First-principles data

crystal; space group; system; method; remark; result
YScNb2O8; P2; +0.75% (001) biaxial strain; PBEsol; -; "unit cell dimension a 5.044 Å; b-axis length 5.438 Å; unit-cell edge length c 5.133 Å; crystallographic density D_x 5.299 g/cc; average nearest-neighbour interatomic distance 1.952 Å; minimum first-shell coordination distance d_min of Y 2.215 Å"
Sc2Ge2Te5; P-3m1; -; r2SCAN+rVV10; -; min. optical phonon freq. at Γ (imag. as negative) -28.95 cm-1
MgCdZn2O4; Cm; +2% (001) biaxial strain; MACE-MPA-0 (machine-learned potential); -; "strain energy 4.259 meV per atom; mean in-plane stress (negative in compression) 2.534 GPa"
CoPt3Ge4; Pm; -; PBE; -; average volume per atom 15.9 Å³ per atom
ZrMoN2; P-3m1; -4.5% biaxial strain in the (0001) plane, other dimensions held; PET-OMAD-S (machine-learned potential); -; "strain energy 90.79 meV per atom; mean in-plane stress (negative in compression) -33.86 GPa"
PbSnSe2; Pmmm; on the lattice of PbSnS2; PBEsol; -; "average nearest-neighbour interatomic distance 2.912 Å; average of the 6 shortest interatomic distances from the Se site 2.920 Å"
Ti2IrNiSi2; Pmn2_1; +3% (100) biaxial strain, out-of-plane dimension fixed; CHGNet 0.3.0 (machine-learned potential); -; "strain energy 27.52 meV per atom; mean in-plane stress (negative in compression) 9.847 GPa"
AgTiS2; R3m; -; SevenNet-l3i5 (machine-learned potential); -; average volume per atom 17.6 Å³ per atom
HfSiO4; I41/amd; +1.12% shear strain between [100] and [001]; r²SCAN; -; min. optical phonon freq. at Γ (imag. as negative) 144.6 cm-1
MgZnGe2O6; R3; on the lattice of MgZnSn2O6; HSE06; -; calculated minimum direct band gap 3.617 eV
tetragonal PTO; P4mm; -0.8% (001) biaxial strain; HSE03; -; calculated energy band gap 2.66 eV
NbTi3Al4; P4/mmm; -; SCAN; -; calculated energy band gap 0.00 eV
HfSnO4; P-4m2; -; SevenNet-l3i5 (machine-learned potential); -; formation energy from the elements -2.49 eV atom⁻¹
HfZrSi2; Pmc2_1; -; PET-OMAD-S (machine-learned potential); -; average volume per atom 17.0 Å³ per atom
V2Nb3CN4; Immm; -; PBEsol; -; formation energy from the elements -1.05 eV atom⁻¹
Sn2GeSeTe2; P3m1; -0.5% (0001) biaxial strain; PBEsol; doubtful: the gap is so narrow that the bands may be inverted; conduction-band effective mass 0.10 mₑ